DFT results

the reaction cyclo[CH2CH2CH2CHCHCH]* → chd* + H* on Ru/Si-terminated CsCl-type RuSi(110), chd: 1,3-cyclohexadiene | harmonic transition-state theory on RPBE//rev-vdW-DF2 | lg(k_fwd/s⁻¹) at 200 °C 4.5 | lg(k_fwd/s⁻¹) at 300 °C 6.0 | lg(k_fwd/s⁻¹) at 400 °C 7.0 | base-10 logarithm of the per-site reverse rate constant in s⁻¹ at 300 °C and unit coverages 6.1
step in which adsorbed CHCHCHCHC(CH)O and adsorbed O react to give adsorbed CHCHCHCHC(C)O and adsorbed OH on Ir(211) | harmonic transition-state theory on optB88-vdW//rev-vdW-DF2 (remark: the same calculation in rev-vdW-DF2 missed its lab check on barriers) | log10 of the forward rate constant in s⁻¹ at 200 °C, per site at unit coverages -2.7 | log10 of the forward rate constant in s⁻¹ at 300 °C, per site at unit coverages 0.1 | log10 of the forward rate constant in s⁻¹ at 400 °C, per site at unit coverages 2.1 | base-10 logarithm of the per-site reverse rate constant in s⁻¹ at 300 °C and unit coverages 0.8
reaction Ru(dmpd)2* + O* → Ru(dmpd)* + CH3C(CH2)CHC(CH3)CH2O* on Ru(0001), dmpd: 2,4-dimethylpentadienyl | harmonic transition-state theory on r2SCAN+rVV10//rev-vdW-DF2 (remark: the same calculation in rev-vdW-DF2 missed its lab check on barriers; only an estimate, as no saddle converged) | log10 of the forward rate constant in s⁻¹ at 200 °C, per site at unit coverages 5.7 | log10 of the forward rate constant in s⁻¹ at 300 °C, per site at unit coverages 7.2 | log10 of the forward rate constant in s⁻¹ at 400 °C, per site at unit coverages 8.3 | base-10 logarithm of the per-site reverse rate constant in s⁻¹ at 300 °C and unit coverages -14.6
*MoO₂(NH₂)Br₂ → *MoO₂Br₂ + *NH₂ on β-Mo₂N(001) (Mo/N-terminated) | harmonic transition-state theory on RPBE//rev-vdW-DF2 (remark: further bonds break past the saddle) | lg(k_fwd/s⁻¹) at 200 °C 6.9 | lg(k_fwd/s⁻¹) at 300 °C 7.9 | lg(k_fwd/s⁻¹) at 400 °C 8.7 | base-10 logarithm of the per-site reverse rate constant in s⁻¹ at 300 °C and unit coverages 4.6
conversion of cyclo[C(CH₂CH₃)(SiCl₂)CHCHCHCH](ads) to EtCp(ads) and SiCl₂(ads) on δ-Ni₂Si(100) terminated by nickel (cell setting b < a < c) | harmonic transition-state theory on rev-vdW-DF2 (remark: this method missed its lab check on barriers) | lg(k_fwd/s⁻¹) at 200 °C 0.7 | lg(k_fwd/s⁻¹) at 300 °C 3.1 | lg(k_fwd/s⁻¹) at 400 °C 4.8 | base-10 logarithm of the per-site reverse rate constant in s⁻¹ at 300 °C and unit coverages 0.6
step in which adsorbed CH₃CHC(O)CCHC and adsorbed O react to give adsorbed CH₂CHC(O)CCHC and adsorbed OH on Mo(110) | harmonic transition-state theory on rev-vdW-DF2 (remark: this method missed its lab check on barriers) | log10 of the forward rate constant in s⁻¹ at 200 °C, per site at unit coverages -1.0 | log10 of the forward rate constant in s⁻¹ at 300 °C, per site at unit coverages 1.4 | log10 of the forward rate constant in s⁻¹ at 400 °C, per site at unit coverages 3.1 | base-10 logarithm of the per-site reverse rate constant in s⁻¹ at 300 °C and unit coverages 6.1
the reaction OC(O)C(O)CC(O)O* → OC(O)CC(O)CO* + O* on Cu(111) | harmonic transition-state theory on optB88-vdW//rev-vdW-DF2 (remark: the same calculation in rev-vdW-DF2 missed its lab check on barriers; a lower path, on which other bonds change too, may exist) | lg(k_fwd/s⁻¹) at 200 °C -0.1 | lg(k_fwd/s⁻¹) at 300 °C 2.3 | lg(k_fwd/s⁻¹) at 400 °C 3.9 | base-10 logarithm of the per-site reverse rate constant in s⁻¹ at 300 °C and unit coverages 8.7
H transfer to the surface, AlH₂(N(CH₃)₃)* → AlH(N(CH₃)₃)* + H*, on Ni(111) | harmonic transition-state theory on optB88-vdW//rev-vdW-DF2 (remark: the same calculation in rev-vdW-DF2 missed its lab check on barriers) | lg(k_fwd/s⁻¹) at 200 °C 13.0 | lg(k_fwd/s⁻¹) at 300 °C 13.1 | lg(k_fwd/s⁻¹) at 400 °C 13.1 | base-10 logarithm of the per-site reverse rate constant in s⁻¹ at 300 °C and unit coverages 11.5
c-[C(CH₂)CHCHCHCH]* + O* → c-[C(CH₂)CCHCHCH]* + OH* on Pt(111) | harmonic transition-state theory on rev-vdW-DF2 (remark: this method missed its lab check on barriers) | log10 of the forward rate constant in s⁻¹ at 200 °C, per site at unit coverages -1.7 | log10 of the forward rate constant in s⁻¹ at 300 °C, per site at unit coverages 0.9 | log10 of the forward rate constant in s⁻¹ at 400 °C, per site at unit coverages 2.7 | base-10 logarithm of the per-site reverse rate constant in s⁻¹ at 300 °C and unit coverages 8.2
the reaction CCCHCHCC* → CHCHCC* + C2* on Si/Ti-terminated C54-TiSi2(131) (axes a < b < c) | harmonic transition-state theory on RPBE//rev-vdW-DF2 (remark: the saddle has no imaginary mode on a rigid slab; a much lower path may exist; the saddle is mainly another motion than the bond's breaking) | lg(k_fwd/s⁻¹) at 200 °C -5.0 | lg(k_fwd/s⁻¹) at 300 °C -1.8 | lg(k_fwd/s⁻¹) at 400 °C 0.5 | base-10 logarithm of the per-site reverse rate constant in s⁻¹ at 300 °C and unit coverages -1.4
reaction Al(C2H5)(Cp)* → Al(Cp)* + C2H5* on Al/Sc-terminated Al3Sc(111) | harmonic transition-state theory on r2SCAN+rVV10//rev-vdW-DF2 (remark: the same calculation in rev-vdW-DF2 missed its lab check on barriers) | lg(k_fwd/s⁻¹) at 200 °C 6.1 | lg(k_fwd/s⁻¹) at 300 °C 7.2 | lg(k_fwd/s⁻¹) at 400 °C 7.9 | base-10 logarithm of the per-site reverse rate constant in s⁻¹ at 300 °C and unit coverages 5.2
AlH(CH₃)₂Cl* → AlH(CH₃)Cl* + CH₃* on Al-terminated Al₃Ta(110) | harmonic transition-state theory on r2SCAN+rVV10//rev-vdW-DF2 (remark: the same calculation in rev-vdW-DF2 missed its lab check on barriers) | lg(k_fwd/s⁻¹) at 200 °C 6.2 | lg(k_fwd/s⁻¹) at 300 °C 7.1 | lg(k_fwd/s⁻¹) at 400 °C 7.7 | base-10 logarithm of the per-site reverse rate constant in s⁻¹ at 300 °C and unit coverages 3.4
formation of CF₃C(O)CC(CF₃)O* and H* from an adsorbed hfac ligand on the Rh(211) facet, hfac: hexafluoroacetylacetonate | harmonic transition-state theory on optB88-vdW//rev-vdW-DF2 (remark: the same calculation in rev-vdW-DF2 missed its lab check on barriers) | lg(k_fwd/s⁻¹) at 200 °C 5.0 | lg(k_fwd/s⁻¹) at 300 °C 6.5 | lg(k_fwd/s⁻¹) at 400 °C 7.6 | base-10 logarithm of the per-site reverse rate constant in s⁻¹ at 300 °C and unit coverages 8.9
surface reaction CO* → C* + O* over the Al-terminated (100) plane of RuAl | harmonic transition-state theory on RPBE//rev-vdW-DF2 | lg(k_fwd/s⁻¹) at 200 °C 1.1 | lg(k_fwd/s⁻¹) at 300 °C 2.9 | lg(k_fwd/s⁻¹) at 400 °C 4.1 | base-10 logarithm of the per-site reverse rate constant in s⁻¹ at 300 °C and unit coverages 1.5 | base-10 logarithm of the reactive sticking coefficient at 300 °C -7.7
*Ta(NH₂)Cl₃ → *Ta(HCl)(NH)Cl₂ on ε-TaN(101̄1) (N-terminated) | harmonic transition-state theory on rev-vdW-DF2 (remark: this method missed its lab check on barriers) | lg(k_fwd/s⁻¹) at 200 °C -4.7 | lg(k_fwd/s⁻¹) at 300 °C -1.5 | lg(k_fwd/s⁻¹) at 400 °C 0.8 | base-10 logarithm of the reverse reaction rate constant in s⁻¹ at 300 °C 6.7
the reaction Ir(acac)(CO)2* → Ir(acac)(CO)* + CO* on Al/Ir-terminated IrAl(110), acac: acetylacetonate | harmonic transition-state theory on rev-vdW-DF2 (remark: this method missed its lab check on barriers) | lg(k_fwd/s⁻¹) at 200 °C 7.5 | lg(k_fwd/s⁻¹) at 300 °C 8.5 | lg(k_fwd/s⁻¹) at 400 °C 9.2 | base-10 logarithm of the per-site reverse rate constant in s⁻¹ at 300 °C and unit coverages 4.3 | base-10 logarithm of the reactive sticking coefficient at 300 °C 0.0
the reaction TiBr3* → TiBr2* + Br* on N/Ti-terminated TiN(100) | harmonic transition-state theory on RPBE//rev-vdW-DF2 | lg(k_fwd/s⁻¹) at 200 °C 4.9 | lg(k_fwd/s⁻¹) at 300 °C 6.3 | lg(k_fwd/s⁻¹) at 400 °C 7.2 | base-10 logarithm of the per-site reverse rate constant in s⁻¹ at 300 °C and unit coverages 9.0
reaction cyclo[C(CH₂CH₃)(SiI)CHCHCHCH]* → cyclo[C(CH₂CH₃)(Si)CHCHCHCH]* + I* on Si-terminated CoSi₂(111) | harmonic transition-state theory on RPBE//rev-vdW-DF2 (remark: the saddle has no imaginary mode on a rigid slab; an earlier saddle may be higher) | lg(k_fwd/s⁻¹) at 200 °C 12.2 | lg(k_fwd/s⁻¹) at 300 °C 12.6 | lg(k_fwd/s⁻¹) at 400 °C 12.8 | base-10 logarithm of the per-site reverse rate constant in s⁻¹ at 300 °C and unit coverages 3.0
adsorbed AlH(CH₃)₂Cl + adsorbed Cu → adsorbed Al(CH₃)₂Cl + adsorbed CuH on Al-terminated θ-CuAl₂(001) | harmonic transition-state theory on RPBE//rev-vdW-DF2 (remark: an adsorbate has partly split; the surface itself rearranges) | log10 of the forward rate constant in s⁻¹ at 200 °C, per site at unit coverages 8.5 | log10 of the forward rate constant in s⁻¹ at 300 °C, per site at unit coverages 9.4 | log10 of the forward rate constant in s⁻¹ at 400 °C, per site at unit coverages 9.9
COOH* → CO* + OH* on Si-terminated PtSi(011) (lattice parameters b < a < c) | harmonic transition-state theory on RPBE//rev-vdW-DF2 | lg(k_fwd/s⁻¹) at 200 °C 5.1 | lg(k_fwd/s⁻¹) at 300 °C 6.4 | lg(k_fwd/s⁻¹) at 400 °C 7.3 | base-10 logarithm of the per-site reverse rate constant in s⁻¹ at 300 °C and unit coverages -1.5
reaction CH3* → CH2* + H* on Al/Ni-terminated NiAl(110) precovered with 5.3 CH3 per nm², 0.94 nm² of surface per periodic cell | harmonic transition-state theory on optB88-vdW//rev-vdW-DF2 (remark: the same calculation in rev-vdW-DF2 missed its lab check on clean surfaces' barriers) | lg(k_fwd/s⁻¹) at 200 °C 4.0 | lg(k_fwd/s⁻¹) at 300 °C 5.6 | lg(k_fwd/s⁻¹) at 400 °C 6.7 | base-10 logarithm of the per-site reverse rate constant in s⁻¹ at 300 °C and unit coverages 6.9
reaction Mo(N(CH3)2)4* → Mo(N(CH3)2)3* + N(CH3)2* on Si-terminated tetragonal MoSi2(112) precovered with 6.1 Cl per nm², 1.65 nm² of surface per periodic cell | harmonic transition-state theory on RPBE//rev-vdW-DF2 (remark: the surface itself rearranges; includes a transfer of charge that depends on the cell, and is probably overstated; the layer rearranges into a higher form than its reference, and a lower one may exist; the search may have missed a lower arrangement of the layer; may include a further rebuilding of the surface; may be too fast, as any rise to the separated fragments isn't counted) | lg(k_fwd/s⁻¹) at 200 °C -49.8 | lg(k_fwd/s⁻¹) at 300 °C -39.9 | lg(k_fwd/s⁻¹) at 400 °C -32.9
surface reaction cyclo[C(CH₂CH₃)(SiH)CHCHCHCH](ads) → cyclo[C(CH₂CH₃)(Si)CHCHCHCH](ads) + H(ads) on IrSi(011) (Si termination, b < a < c setting) | harmonic transition-state theory on optB88-vdW//rev-vdW-DF2 (remark: the same calculation in rev-vdW-DF2 missed its lab check on barriers) | lg(k_fwd/s⁻¹) at 200 °C 11.1 | lg(k_fwd/s⁻¹) at 300 °C 11.5 | lg(k_fwd/s⁻¹) at 400 °C 11.8 | base-10 logarithm of the per-site reverse rate constant in s⁻¹ at 300 °C and unit coverages 12.2
the reaction SiH3SiH* → SiH3* + SiH* on Si-terminated Mo5Si3(110) | harmonic transition-state theory on RPBE//rev-vdW-DF2 (remark: the saddle is mainly another motion than the bond's breaking) | lg(k_fwd/s⁻¹) at 200 °C 6.6 | lg(k_fwd/s⁻¹) at 300 °C 7.7 | lg(k_fwd/s⁻¹) at 400 °C 8.5 | base-10 logarithm of the per-site reverse rate constant in s⁻¹ at 300 °C and unit coverages 3.1